wurtzite GaN with Zn on 8.33% of the cation sites and Hf on 8.33% of the cation sites, (0001) film at +2% biaxial strain, one quasi-random Ga40Zn4Hf4N48 cell
functional: DFT-r2SCAN
remark: the same calculation in HSE06 missed its lab check
calculated bandgap energy (counting any defect levels): 1.85 eV